Q: What does r²SCAN give for an interstitial H atom in disilicon dinitride oxide (Si2N2O) [No. 36] (charge -1, C1 symmetry)?
A: The bond length r(H–Si) in the defect centre is 1.525 Å and the total magnetic moment (spin contribution) is 0 μB.

Q: What does r²SCAN give for a defect pair of a vacant C site and an interstitial H atom in 4H-silicon carbide (4H polytype, charge 0, Cs symmetry)?
A: The smallest bond length r(H–Si) at the defect centre (96-site cell, one-point Brillouin-zone sampling) is 1.607 Å and the total magnetic moment (spin contribution) is 1 μB.

Task: estimate the RPBE at r2SCAN's lattice result for a defect pair of an interstitial H atom and an interstitial O atom in zinc blende GeSi (an ordered alloy, charge -1, Cs symmetry).
Answer: length of the H–Si bond at the defect center in a supercell of 64 lattice sites with single-k-point sampling 1.623 Å and length of the O–Si bond at the defect center in a supercell of 64 lattice sites with single-k-point sampling 1.656 Å

Task: estimate the PBEsol at r2SCAN's lattice result for S on O's site next to interstitial H in alpha-quartz SiO2 [P3221] (charge -1, C1 symmetry).
Answer: bond length r(H–Si) in the defect centre 1.502 Å

Q: What does r²SCAN give for Si on B's site next to interstitial H in h-BN [P63/mmc] (at the measured lattice, charge 0, C3v symmetry)?
A: The bond length r(H–Si) in the defect centre is 1.442 Å and the total magnetic moment (spin contribution) is 0 μB.

Q: What does PBEsol at r2SCAN's lattice give for a defect pair of a F-on-O substitution and an interstitial H atom in zircon (ZrSiO4) (charge -1, C1 symmetry)?
A: The bond length r(H–Si) in the defect centre is 1.493 Å and the bond length r(F–Si) in the defect centre is 1.970 Å.

Q: What does r²SCAN give for a defect pair of an Al substitutional and an interstitial H atom in diamond cubic silicon (charge 0, Cs symmetry)?
A: The length of the H–Si bond at the defect center in a supercell of 64 lattice sites with single-k-point sampling is 1.524 Å, the length of the Al–H bond at the defect center in a supercell of 64 lattice sites with single-k-point sampling is 1.689 Å and the total magnetic moment (spin contribution) is 0 μB.

Q: What does r²SCAN give for a defect pair of a F-on-O substitution and an interstitial H atom in hafnium orthosilicate (HfSiO4) [No. 141] (charge 0, C1 symmetry)?
A: The length of the H–Si bond at the defect center in a supercell of 96 lattice sites with single-k-point sampling is 1.452 Å, the length of the F–H bond at the defect center in a supercell of 96 lattice sites with single-k-point sampling is 2.017 Å and the total magnetic moment (spin contribution) is 0 μB.

Q: What does RPBE give for a defect pair of a Si substitutional and an interstitial H atom in diamond-cubic germanium (at the measured lattice, charge +1, C3v symmetry)?
A: The length of the H–Si bond at the defect center in a supercell of 64 lattice sites with single-k-point sampling is 1.566 Å.